Crystal  Symmetry  Method  Magnetic moment [μB/atom]
CrAsS2  C2/m  r2SCAN+rVV10  0.00